Calculated properties

The etch step (*N)2(*NH)SiH + HF(g) + NH3(g) → (*N)(*NH)SiHF + *NH + NH3(g) (HF breaking the Si-N back bond (to *N), with NH3 as the proton's relay) on Si-H/NH-terminated β-Si₃N₄(0001) at 6.0 and 6.0 nm⁻² respectively (1.50 nm² surface cell) was studied in HSE06-D3(BJ)//r2SCAN+rVV10 with a ωB97M-V cluster correction (remark: r2SCAN+rVV10 missed its lab check on barriers; a better way to the gas may need less), where its overall activation energy (maximum energy rise from any state to any later state, desorption included) equals 1.17 eV. Within r2SCAN+rVV10, the reaction Si-H* + Al(acac)3 → Si-Al(acac)2* + Hacac (ligand exchange on a hydrogen-ended surface) on 2×1-reconstructed Si(100) surface with each dimer atom capped by a single hydrogen atom (1.18 nm² supercell) (remark: not checked against measurements; crowded by its periodic images; includes a rearrangement after desorption) is found to have an overall activation energy (maximum energy increase from any state to any later state, including desorption) of 2.44 eV. O in-diffusion at Ru(10-15) (stepped surface) (O_ads → O_sub for the weakest-bound of 15 adatoms per cell (14.8 atoms nm⁻²), minimum-energy sites, subsurface site taken within the first 2.15 Å, coadsorbates staying on the surface) was studied in RPBE on rescaled rev-vdW-DF2 geometries (remark: not checked against measurements; the highest saddle may be that of a move along the surface), where its overall energy barrier without zero-point correction equals 2.20 eV.